Simulation summary

According to r²SCAN, a free-standing 0.59 nm diameter [100] nanowire of AuAl2 [Fm-3m] (9 atoms per repeat, as Al6Au3) (remark: partly reconstructed from the ideal cut; magnetic here, unlike the bulk, perhaps spuriously) has a mean change in bond length on relaxing from the ideal cut of 0.5 % and a largest distance between nuclei across the wire of 4.3 Å. According to PBEsol, a free-standing 0.48 nm diameter [100] nanowire of Ni [Fm-3m] (6 atoms per repeat) has a mean change in bond length on relaxing from the ideal cut of -4.0 % and a largest distance between nuclei across the wire of 3.5 Å. At the r²SCAN level, a freestanding [001]-oriented nanowire, 0.86 nm in diameter, of palladium silicide PdSi [#62] (24 atoms per unit cell, composition Pd12Si12) (remark: partly reconstructed from the ideal cut) shows a mean change in bond length on relaxing from the ideal cut of 0.1 % and a largest distance between nuclei across the wire of 8.0 Å. At the r²SCAN level, a freestanding [10-10]-oriented nanowire, 1.02 nm in diameter, of Ti [#194] (periodic cell containing 24 atoms) (remark: magnetic here, unlike the bulk, perhaps spuriously) shows a mean change in bond length on relaxing from the ideal cut of -2.1 % and a largest distance between nuclei across the wire of 8.8 Å. At the r²SCAN level, a freestanding [0001]-oriented nanowire, 0.79 nm in diameter, of tantalum nitride Ta2N [#164] (18 atoms per unit cell, composition Ta12N6) (remark: magnetic here, unlike the bulk, perhaps spuriously) shows a mean change in bond length on relaxing from the ideal cut of -3.2 % and a largest distance between nuclei across the wire of 6.6 Å.